First-principles data

DD-PBE0 on HSE06 geometries predicts that Mg on Hf's site next to a vacancy of O in monoclinic HfO2 [P21/c] (charge -1, spin 1/2, on the O site with 3 Hf at a mean 2.08 Å, about C1 symmetry, nucleus: Hf with 6 O at 2.03 to 2.23 Å, with the most spin) (remark: hardly checked against measurements for such a metal; the orbital term is left out, and may be large; the isotropic part lacks core polarization) has an isotropic ¹⁷⁷Hf hyperfine coupling a of 225 MHz and an axial ¹⁷⁷Hf hyperfine coupling b (A∥ = a + 2b) of 15.0 MHz.